| compound | space group | case | theory | remark | result | experiment |
|---|---|---|---|---|---|---|
| hexagonal Y3PtAu2In3 | #189 | (10-10) surface, d_slab = 6.6 Å | vdW-DF3-opt1 | doubtful: it includes the strain energy of another functional's geometry | surface energy σ 1.51 J/m2 | - |
| Ag2Al | C2/c | - | PET-OMat-S (machine-learned potential) | - | formation energy from the elements -0.08 eV atom⁻¹ | - |
| orthorhombic Sr2Pd3ZnAl2Ga2 | #24 | - | PBEsol | - | mean density of states in a window of roughly ±0.4 eV centred on E_F 0.532 states/eV per atom; ΔH_mix relative to Sr2Pd3ZnGa4 (P-4m2) and Sr2Pd3ZnAl4 (P-4m2) -0.049 meV per atom | - |
| Co3Pd5Ni2 | P3m1 | - | LDA | - | mean density of states in a window of roughly ±0.4 eV centred on E_F 1.281 states/eV per atom; spin polarisation near the Fermi level -56.66 %; largest local magnetic moment (spin contribution) 1.925 Bohr magnetons | - |
| Heusler Co2FeSi | - | Rh incorporated on the Co sublattice (Rh_Co), sublattice concentration 1/16 | LDA | - | mean density of states in a window of roughly ±0.4 eV centred on E_F 1.222 states/eV per atom; spin polarisation near the Fermi level -64.18 %; net spin magnetisation per cell 37.93 Bohr magnetons; largest local magnetic moment (spin contribution) 2.521 Bohr magnetons | - |
| rhombohedral Mg4Pt3 | #166 | (0001) surface, d_slab = 21.2 Å | HSE06 | doubtful: it includes the strain energy of another functional's geometry | surface energy σ 0.93 J/m2 | - |
| α-V2O5 | - | Al incorporated on the vanadium sublattice (Al_V), sublattice concentration 1/8 | evGW0@r2SCAN | - | theoretical maximum bandgap in the neighbourhood of the Fermi energy 2.711 eV; theoretical E_gap (HOMO-LUMO) 2.711 eV | undoped V2O5 (Pmmn): band gap = 2.2 eV |
| orthorhombic SbPS4 | #20 | (110) surface, d_slab = 5.4 Å | PBEsol | - | surface energy σ 0.03 J/m2 | - |
| cubic InCr4CoSe8 | #216 | - | PBEsol | - | mean density of states in a window of roughly ±0.4 eV centred on E_F 0.432 states/eV per atom; spin polarisation near the Fermi level 75.17 %; largest local magnetic moment (spin contribution) 2.870 Bohr magnetons | - |
| BaSr2CaSb2O | I4mm | (100) surface, 12.3 Å film | LDA | - | work function 2.27 eV | - |
| corundum-type Ti2O3 | - | In incorporated on the Ti sublattice (In_Ti), sublattice concentration 1/16 | MS-PBEl | doubtful: it includes the strain energy of another functional's geometry | ΔE_sub 4.53 eV | - |
| monoclinic Ti8C2N3 | #12 | (110) surface, d_slab = 10.2 Å | PBEsol | - | work function 3.38 eV | - |
| aragonite (CaCO3) | - | (001) surface, d_slab = 15.9 Å | PBEsol | - | electron affinity 0.97 eV | - |
| tetragonal Hf2Zr4AgAu | #123 | - | PBEsol | - | volume per atom 20.6 Å^3/atom | - |
| monoclinic HfSi2 | #15 | Na incorporated on the Si sublattice (Na_Si) (next to 4 Hf and 4 Si), sublattice concentration 1/20 | r²SCAN | - | mean density of states in a window of roughly ±0.4 eV centred on E_F 0.228 states/eV per atom | - |
| rhombohedral Sc4Si3GeO14 | #166 | - | r²SCAN | doubtful | effective mass of electrons 2.63 m_e | - |
| orthorhombic BaLu2NiO5 | #71 | - | PBEsol | - | net spin moment 0.13 μB/atom | - |
| monoclinic NbCl4 | #12 | - | rev-vdW-DF2 | - | effective mass of electrons 2.15 m_e | - |
| tetragonal Sc3Ir2Sn | #123 | (110) surface, d_slab = 8.8 Å | PET-OMat-S (machine-learned potential) | - | surface energy σ 1.22 J/m2 | - |
| LaNiCuSi2 | I-4m2 | (100) surface, 4.1 Å film | r2SCAN+SOC | - | work function 3.57 eV | - |
| hexagonal Au3Ag | #194 | neutral Ag vacancy (V_Ag), supercell size: 24 atoms, chemical potential limit: Ag-rich | PBEsol | - | ΔE_f 0.89 eV | - |
| rhombohedral SrNiAl2 | #160 | (11-20) surface, d_slab = 4.2 Å | vdW-DF3-opt1 | doubtful | mean density of states in a window of roughly ±0.2 eV centred on E_F 0.893 states/eV per atom | - |
| MnNi4Ge | C2/m | - | HSE06 | - | theoretical band gap E_g 0.00 eV | - |
| tetragonal Nb2Sn | #139 | neutral Sn vacancy (V_Sn), supercell size: 27 atoms | PBEsol | - | mean density of states in a window of roughly ±0.4 eV centred on E_F 0.738 states/eV per atom | - |